First-principles data

Cr2S3 (C2/m), transition: Néel
functional: PBE force theorem, mean field
Néel temperature in the mean-field approximation (force theorem): 315 K